Simulation summary

Q: What does r²SCAN with HSE06 band edges give for a Lu-site vacancy (V_Lu) in orthorhombic lutetium molybdate (in the growth that favours it most)?
A: The energy of formation for net charge +3 with the electron chemical potential at the VBM is 3.35 eV, the energy of formation for net charge +2 with the electron chemical potential at the VBM is 2.56 eV, the energy of formation for net charge +1 with the electron chemical potential at the VBM is 4.43 eV, the energy of formation for net charge 0 with the electron chemical potential at the VBM is 6.21 eV, the energy of formation for net charge -2 with the electron chemical potential at the VBM is 11.22 eV and the energy of formation for net charge -3 with the electron chemical potential at the VBM is 13.99 eV.

Task: estimate the DFT (r2SCAN) result for a neutral Zr vacancy in HfZr3O8 (P1) (site 1a at 0.53 0.5 0.06, Zr-rich).
Answer: ΔM_tot 0.0 μ_B

Q: What does r²SCAN+rVV10 give for the (10-14) surface of Ca4MgSe5 (R-3m) (ending in Se (out of CaSe) over Ca (out of CaSe), Se (out of CaSe), Ca (out of CaSe) and MgSe)?
A: The out-of-plane displacement of outer selenium atoms (positive away from the slab centre) is -0.59 angstrom.

Q: What does r²SCAN+rVV10 give for the (0 1 0) face of orthorhombic RbAgUS₃ (Cmcm, No. 63) (top layer Rb, then 2 S)?
A: The on-site magnetic moment μ of the outermost U atoms is 1.94 μ_B.

Q: What does hybrid DFT (HSE06) give for the (100) surface of cubic RbNiF3 (Pm-3m) (ending in RbF over NiF2, from the bulk band edges)?
A: The electron affinity (EA) is 0.1 eV.

Task: estimate the hybrid DFT (HSE06) result for a statistically disordered mixed crystal of SnSeTe (Te content 62.5%) (Pnma, No. 62).
Answer: theoretical band gap 0.8 eV

Q: What does DFT (r2SCAN) give for the (1 0 0) face of tetragonal SrCaMo₂O₈ (I4̄m2, No. 119) (top layer 2 O, then SrCaMo₂O₄)?
A: The filled surface-state level above Ev is 0.30 eV and the tensile surface stress τ averaged over in-plane directions is 0.6 N/m.

Task: estimate the DFT (r2SCAN) result for the (1 0 0) face of monoclinic Y₃Ni₄Al₂ (C2/m, No. 12) (top layer Y, then Ni).
Answer: work function 2.8 eV

Task: estimate the r²SCAN with HSE06 band edges result for Mg vacancy in Bi2MgO5 (Pbca) (in equilibrium with the phases into which the crystal would decompose) (remark: further charges may be stable).
Answer: energy of formation for net charge +3 with the electron chemical potential at the VBM 0.05 eV, energy of formation for net charge +2 with the electron chemical potential at the VBM 1.01 eV, energy of formation for net charge +1 with the electron chemical potential at the VBM 2.09 eV, energy of formation for net charge 0 with the electron chemical potential at the VBM 2.67 eV, energy of formation for net charge -1 with the electron chemical potential at the VBM 3.79 eV and energy of formation for net charge -2 with the electron chemical potential at the VBM 4.86 eV

Task: estimate the DFT (r2SCAN) result for the (101) surface of TmAu2 (I4/mmm) (ending in Au over Tm).
Answer: out-of-plane displacement of outer gold atoms (positive away from the slab centre) -0.12 angstrom

Q: What does r²SCAN+rVV10 give for monoclinic NiCoMnTe₃ (P2₁/m, No. 11)?
A: The nearest-neighbour bond length d(Ni–Te) is 2.50 angstrom, the nearest-neighbour bond length d(Co–Te) is 2.53 angstrom and the nearest-neighbour bond length d(Ni–Mn) is 2.68 angstrom.

Task: estimate the hybrid DFT (HSE06) result for an O-site vacancy (V_O) in triclinic Li₄WO₅ (P1̄, No. 2) (site 2i at 0.28 0.01 0.25) (remark: further charges may be stable).
Answer: (+2/+1) thermodynamic transition level above the valence band edge 3.82 eV, (+2/+1) thermodynamic transition level below the conduction band edge 1.24 eV, (+1/0) thermodynamic transition level above the valence band edge 4.32 eV and (+1/0) thermodynamic transition level below the conduction band edge 0.74 eV

Q: What does hybrid DFT (HSE06) give for the (100) surface of Sr8PtSi2O14 (C2) (ending in O over O and Sr, from the bulk band edges)?
A: The ionization potential (IP) is 5.0 eV.

Task: estimate the r²SCAN with HSE06 band edges result for an O-site vacancy (V_O) in α-niobium dioxide (site 16f at 0.12 0.01 0.26) (remark: further charges may be stable; The perfect crystal gains by a distortion that a defect or a carrier set off in another calculation, so it is probably unstable at 0 K, and these numbers are for the undistorted form).
Answer: number of unpaired electrons per defect of charge +2 0.00, number of unpaired electrons per defect of charge +1 1, number of unpaired electrons per defect of charge 0 0.00 and number of unpaired electrons per defect of charge -1 1

Task: estimate the DD-RSH-CAM result for O-site N (N_O) in orthorhombic SrVO₂(SeO₃)F (Pbca, No. 61) (site 8c at 0.23 0.04 0.06) (remark: further charges may be stable).
Answer: (0/-1) thermodynamic transition level above the valence band edge 3.57 eV and (0/-1) thermodynamic transition level below the conduction band edge 2.77 eV

Q: What does DFT (r2SCAN) give for the (1 1 1) face of orthorhombic BaNi₂Si₂ (Cmcm, No. 63) (top layer Si, then Ni)?
A: The work function is 4.3 eV.

Q: What does r²SCAN with HSE06 band edges give for B-site Be (Be_B) in dolomite-type MgSn(BO₃)₂?
A: The zero-phonon energy for electron capture at a centre of charge 0 is 3.85 eV, the Franck–Condon shift for electron capture at charge 0 is 1.21 eV, the ⟨ħω⟩ (e⁻ capture, initial q = 0) is 80 meV, the lower bound on the HR factor for electron capture at charge 0 is 15.1, the configuration-coordinate crossing-point barrier for electron capture by the 0 charge state is 1.44 eV and the vertical emission energy for radiative electron capture by the 0 state is 2.64 eV.

Q: What does r²SCAN with HSE06 band edges give for Zn-site Cr (Cr_Zn) in triclinic BiZn₂VO₆ (P1̄, No. 2) (site 2i at 0.28 0.39 0.67)?
A: The E_ZPL (hole capture, initial charge +1) is 2.12 eV, the relaxation energy E_rel (hole capture, initial charge +1) is 0.97 eV, the ⟨ħω⟩ (h⁺ capture, initial q = +1) is 73 meV, the lower-bound Huang-Rhys factor for capture of a hole by the defect with charge +1 is 13.3, the classical energy barrier for hole capture by multiphonon emission at charge +1 is 0.34 eV and the luminescence peak if a centre of charge +1 captures a hole radiatively is 1.15 eV.

Task: estimate the DFT (r2SCAN) result for the (0 2 3̄) face of triclinic Ge₇Si₂₅ (P1, No. 1) (top layer Ge₂Si₁₄, then Ge₅Si₁₁, from the bulk band edges).
Answer: electron affinity (EA) 4.3 eV

Task: estimate the DFT (r2SCAN) result for the (100) surface of ScZr3N (Pm-3m) (ending in Zr2N over ScZr).
Answer: work function 3.4 eV

Q: What does hybrid DFT (HSE06) give for Hf-site Zr paired with the F interstitial (Zr_Hf–Fᵢ) in monoclinic hafnium oxide (P2₁/c, No. 14) (remark: the host may rearrange around Zr_Hf–F_i(0); Zr_Hf–F_i can rearrange into a lower defect)?
A: The total magnetic moment in charge state 0 is 1 μ_B.

Q: What does r²SCAN+rVV10 with HSE06 band edges give for an As antisite on the In site (As_In) in tetragonal InAsS₄ (I4̄, No. 82) (in the growth that favours it most)?
A: The energy of formation for net charge +2 with the electron chemical potential at the VBM is -0.89 eV, the energy of formation for net charge +1 with the electron chemical potential at the VBM is -0.10 eV, the energy of formation for net charge 0 with the electron chemical potential at the VBM is 0.75 eV, the energy of formation for net charge -1 with the electron chemical potential at the VBM is 3.14 eV and the energy of formation for net charge -2 with the electron chemical potential at the VBM is 5.65 eV.

Q: What does DFT (r2SCAN) give for the (123̄0) face of hexagonal Sr₃V₂O₃S₄ (P6₃, No. 173) (top layer Sr (out of Sr₂O), then O, S, O (out of OS), S (out of OS), VS, SrO (out of Sr₂O) and S, from the bulk band edges)?
A: The ionization potential (IP) is 3.4 eV.

Q: What does r²SCAN with HSE06 band edges give for O-site F (F_O) in monoclinic CaTe₂O₅ (P2₁/c, No. 14) (site 4e at 0.48 0.61 0.09, in the growth that favours it most) (remark: further charges may be stable)?
A: The ΔHf (EF = E_VBM + Eg/2) is 0.72 eV.